With r2SCAN+rVV10 with HSE06 band edges, we obtain for the point defect Fe_Mg in tetragonal ordered Mg₀.₅Zn₀.₅Se in P4̄m2 (ordered compound, μ_i set to the pure elements) (remark: not checked against measurements) a formation energy with Fermi level in mid gap of 2.40 eV and a most stable charge with Fermi level in mid gap of 0.00 e.
With r2SCAN with HSE06 band edges, we obtain for the point defect Kᵢ in cubic ordered Ga₀.₈₇₅Al₀.₁₂₅As in F4̄3m (ordered compound, μ_i set to the pure elements) (remark: a lower state may be missing; not checked against measurements) a formation energy with Fermi level in mid gap of 2.42 eV and a most stable charge with Fermi level in mid gap of 1 e.
With r2SCAN+rVV10 with HSE06 band edges, we obtain for W on Ge's site in Ge4Se3S in P-1 (an ordered alloy, on the 2i site with 1 S + 2 Se neighbours at a mean 2.53 Å, with the pure elements as reservoirs) (remark: not checked against measurements) a formation energy with Fermi level in mid gap of 1.99 eV and a most stable charge with Fermi level in mid gap of 0.00 e.
With HSE06 hybrid DFT, we obtain for interstitial Cu in Zn4SeS3 in P-43m (an ordered alloy, with the pure elements as reservoirs) (remark: a lower state may be missing; not checked against measurements) a formation energy with Fermi level in mid gap of 1.19 eV, a most stable charge with Fermi level in mid gap of 1 e and a formation energy with Fermi level at valence band top (charge +1) of -0.33 eV.